DFT results

Calculations on In2AlTe3 in C2/m with r²SCAN+rVV10 yield a net spin moment of 0.00 μ_B/atom.
With r2SCAN meta-GGA, we obtain for Mn2Ir4Al3 in I4/mmm, no. 139 a net spin moment of 0.00 μ_B/atom.
With r2SCAN meta-GGA, we obtain for NbWCo2 in P-3 (remark: the magnetic order is undecided) a net spin moment of 0.91 μ_B/atom.
Calculations on Al2Sn3N4 in Pm, no. 6 with r²SCAN+rVV10 yield a net spin moment of 0.00 μ_B/atom.
Calculations on CoNi4GeTe2 in R-3m, no. 166 with r2SCAN meta-GGA yield a net spin moment of 0.00 μ_B/atom.
Calculations on Ga4O3 in P2_1/c, no. 14 with r2SCAN meta-GGA yield a net spin moment of 0.00 μ_B/atom.
Calculations on KTi2BiTe in I4mm, no. 107 with r2SCAN meta-GGA yield a net spin moment of 0.00 μ_B/atom.
With r2SCAN meta-GGA, we obtain for V3Mn2Fe in Pm (remark: the magnetic order is undecided) a net spin moment of 0.38 μ_B/atom.
Calculations on Cs4H2Te in Cmmm, no. 65 with r²SCAN+rVV10 yield a net spin moment of 0.00 μ_B/atom.
With r2SCAN meta-GGA, we obtain for ZrTa4Mn5 in R-3m a net spin moment of 0.00 μ_B/atom.
With r²SCAN+rVV10, we obtain for AcTlPo2 in R-3m, no. 166 a net spin moment of 0.00 μ_B/atom.
Calculations on AuIrO4 in R-3m, no. 166 with r2SCAN meta-GGA (remark: the magnetic order is undecided) yield a net spin moment of 0.12 μ_B/atom.
With r2SCAN meta-GGA, we obtain for Cs4NaInSn3 in Cc, no. 9 a net spin moment of 0.00 μ_B/atom.
Calculations on K3SrF5 in P2_1/m, no. 11 with r2SCAN meta-GGA yield a net spin moment of 0.00 μ_B/atom.
With r2SCAN meta-GGA, we obtain for Nd2PdPb in P2_1/c, no. 14 (remark: 4f moments left out) a net spin moment of 0.00 μ_B/atom.
With r2SCAN meta-GGA, we obtain for Zr2RuO6 in P42/mnm a net spin moment of 0.00 μ_B/atom.
Calculations on IrAsO5 in C2/m with r²SCAN+rVV10 (remark: the magnetic order is undecided) yield a net spin moment of 0.28 μ_B/atom.
With r²SCAN+U+rVV10, we obtain for NiCo2SnO6 in P-1 a net spin moment of 0.00 μ_B/atom.
Calculations on AgAuO·H2O in P2_1, no. 4 with r²SCAN+rVV10 yield a net spin moment of 0.00 μ_B/atom.
Calculations on TaWOs4Al2 in P4/mmm, no. 123 with r2SCAN meta-GGA yield a net spin moment of 0.00 μ_B/atom.
Calculations on ordered Ba0.75Sr0.25CaSi in Pm, no. 6 with r2SCAN meta-GGA yield a net spin moment of 0.00 μ_B/atom.
With r2SCAN meta-GGA, we obtain for 2H-barium manganese trioxide in P6_3/mmc, no. 194 a net spin moment of 0.00 μ_B/atom.
With r2SCAN meta-GGA, we obtain for CsFe2P4 in Fddd a net spin moment of 0.00 μ_B/atom.
Calculations on SrAl2Si2 in P-3m1, no. 164 with r2SCAN meta-GGA yield a net spin moment of 0.00 μ_B/atom.